Calculated properties

formula, case, functional, max. bond angle O-Zr-O [deg]
gaseous Zr(NHtBu)(OMe)3, name: (tert-butylamido)trimethoxozirconium, ωB97X-D3(BJ), 111